With B2GP-PLYP-D3(BJ)//ωB97X-D3(BJ), we obtain for the appearance of Cl⁺ from gaseous WOCl2 under electron impact (co-products: WOCl + 2 e⁻) (remark: not checked against measurements; a ground state's spin is unsure) a thermochemical reaction threshold ΔE(0 K) of 17.60 eV.
Calculations on the gas-phase dissociative electron attachment e⁻ + ZrCl(OEt) → Zr(OEt)⁻ + Cl with r2SCAN-D4//ωB97X-D3(BJ) (remark: not checked against measurements; a ground state's spin is unsure) yield a thermochemical reaction threshold ΔE(0 K) of 4.87 eV.
With B2GP-PLYP-D3(BJ)//ωB97X-D3(BJ), we obtain for the loss of Cl⁻ from SiCl2(OH2) on gas-phase electron attachment to leave neutral SiCl(OH2) (remark: not checked against measurements) a thermochemical reaction threshold ΔE(0 K) of 0.90 eV.
Calculations on the gas-phase dissociative ionization e⁻ + AlMe2Ph → AlMe2⁺ + Ph + 2 e⁻ with B2GP-PLYP-D3(BJ)//ωB97X-D3(BJ) (remark: not checked against measurements) yield a thermochemical reaction threshold ΔE(0 K) of 10.16 eV.
With PBE0-D3(BJ)//ωB97X-D3(BJ), we obtain for the gas-phase dissociative electron attachment e⁻ + Si(nPr)F3 → SiF3 + nPr⁻ (remark: not checked against measurements) a thermochemical reaction threshold ΔE(0 K) of 4.22 eV.
With PBE0-D3(BJ)//ωB97X-D3(BJ), we obtain for the appearance of F⁺ from gaseous CF2BrCF2Br under electron impact (co-products: CF2BrCFBr + 2 e⁻) (parent molecule: 1,2-dibromotetrafluoroethane) a thermochemical reaction threshold ΔE(0 K) of 22.13 eV.
Calculations on the gas-phase ion-pair formation e⁻ + InMe2F → InMe2⁺ + F⁻ + e⁻ with B2GP-PLYP-D3(BJ)//ωB97X-D3(BJ) (remark: not checked against measurements) yield a thermochemical reaction threshold ΔE(0 K) of 7.62 eV.
Calculations on the gas-phase dissociative electron attachment e⁻ + GeHCl2 → GeCl2⁻ + H with ωB97M-V//ωB97X-D3(BJ) (remark: not checked against measurements) yield a thermochemical reaction threshold ΔE(0 K) of -0.19 eV.
Calculations on the gas-phase dissociative electron attachment e⁻ + GaH(OMe)2 → GaH(OMe)⁻ + OCH3 with r2SCAN-D4//ωB97X-D3(BJ) (remark: not checked against measurements) yield a thermochemical reaction threshold ΔE(0 K) of 2.19 eV.
Calculations on I-atom loss on electron ionization of gaseous MoI5 (products: MoI4⁺ + I + 2 e⁻) with r2SCAN-D4//ωB97X-D3(BJ) (remark: not checked against measurements) yield a thermochemical reaction threshold ΔE(0 K) of 8.49 eV.
With ωB97M-V//ωB97X-D3(BJ), we obtain for the gas-phase ion-pair formation e⁻ + ZrF4(OMe2) → ZrF3(OMe2)⁺ + F⁻ + e⁻ (remark: not checked against measurements) a thermochemical reaction threshold ΔE(0 K) of 9.17 eV.
Calculations on the gas-phase dissociative electron attachment e⁻ + Zr(MeCp)2Me(OMe) → Zr(MeCp)Me(OMe) + MeCp⁻ with B2GP-PLYP-D3(BJ)//ωB97X-D3(BJ) (remark: not checked against measurements) yield a thermochemical reaction threshold ΔE(0 K) of 2.48 eV.
Calculations on the appearance of F⁺ from gaseous SnF3Cl under electron impact (co-products: SnF2Cl + 2 e⁻) with CCSD(T)//ωB97X-D3(BJ) (remark: not checked against measurements) yield a thermochemical reaction threshold ΔE(0 K) of 22.03 eV.
Calculations on Br-atom loss on electron ionization of gaseous SbFBr2 (products: SbFBr⁺ + Br + 2 e⁻) with B2GP-PLYP-D3(BJ)//ωB97X-D3(BJ) (remark: not checked against measurements) yield a thermochemical reaction threshold ΔE(0 K) of 11.16 eV.
Calculations on the gas-phase ion-pair formation e⁻ + AlH2(OiPr) → AlH2⁻ + OiPr⁺ (rearranged) + e⁻ with PBE0-D3(BJ)//ωB97X-D3(BJ) (remark: not checked against measurements) yield a thermochemical reaction threshold ΔE(0 K) of 9.38 eV.
With CCSD(T)//ωB97X-D3(BJ), we obtain for the appearance of F⁺ from gaseous ZrF3Cl under electron impact (co-products: ZrF2Cl + 2 e⁻) (remark: not checked against measurements) a thermochemical reaction threshold ΔE(0 K) of 23.99 eV.